First-principles data

zinc-blende GaP (F-43m), interstitial Ga, charge 0, spin 1/2, about Cs symmetry, nucleus: P with 4 Ga at 2.36 to 2.38 Å, 3.45 Å from the atom with the most spin, mean of 2 alike; DFT-HSE06 (remark: this charge is never the stable one; the state is in doubt; the isotropic part lacks core polarization); isotropic ³¹P hyperfine coupling a 58.0 MHz; axial ³¹P hyperfine coupling b (A∥ = a + 2b) 2.89 MHz
zinc-blende InP (F-43m), vacancy of P, charge 0, spin 1/2, about D2d symmetry, nucleus: P with 4 In at 2.56 to 2.65 Å, 2.65 Å from the atom with the most spin, mean of 4 alike; r2SCAN on HSE06 geometries (remark: this charge is never the stable one; a mean over unlike nuclei or directions; the isotropic part lacks core polarization); isotropic ³¹P hyperfine coupling a -11.7 MHz; axial ³¹P hyperfine coupling b (A∥ = a + 2b) -1.92 MHz